Computed values

Crystal, Symmetry, Case, Method, Energy difference ΔE with respect to the unstrained lattice [meV atom⁻¹], Half-trace of the in-plane stress tensor (compression negative) [GPa]
Cu2CdSnO4, "P-3m1, #164", (10-10) plane strained biaxially by +0.5%, MACE-MPA-0 (machine-learned potential), 0.440, 0.936